First-principles data

second transition state in the aqueous cleavage of the Si-O bond of Si(OSiH3)2F-OSiH3 (a cluster model of SiO2) by water (helped by H2PO4⁻), 3 further explicit waters, etchant at 1 mol/L, associative path; at this point: H transfer
functional: ωB97M-V/SMD//B3LYP-D4
WBI of the Si–O bond to the leaving group: 0.65
IAO net charge q(Si) of the central atom: 1.89 e
q_IAO(leaving O): -0.99 e

first transition state in the aqueous cleavage of the Si-O bond of Si(OSi(OH)3)(OH)2-OSi(OH)3 (a cluster model of SiO2) by HF with H3O⁺, 3 further explicit waters, etchant at 1 mol/L, its parts already together, associative path; at this point: Si-F forms and H transfer
functional: ωB97M-V/SMD//B3LYP-D4
WBI of the Si–O bond to the leaving group: 0.69
IAO net charge q(Si) of the central atom: 1.93 e
q_IAO(leaving O): -1.01 e
Wiberg bond index (WBI) for the incipient Si–F bond: 0.25

second intermediate in the aqueous cleavage of the Si-O bond of Si(OSiH3)2(CH3)-OSiH3 (a cluster model of a low-k organosilicate) by water, 3 further explicit waters, in pure water, associative path; at this point: adduct
functional: ωB97M-V/SMD//B3LYP-D4
WBI of the Si–O bond to the leaving group: 0.53
IAO net charge q(Si) of the central atom: 1.78 e
q_IAO(leaving O): -1.01 e

Si(OSiH3)F2-OSiH3 in an aqueous medium, reactant, before attack at the bond written as a dash
functional: ωB97M-V/SMD//B3LYP-D4
WBI of the Si–O bond to the leaving group: 0.78
IAO net charge q(Si) of the central atom: 2.09 e
q_IAO(leaving O): -1.02 e
ε_HOMO: -11.351 eV
E_LUMO (possibly a diffuse state): 0.655 eV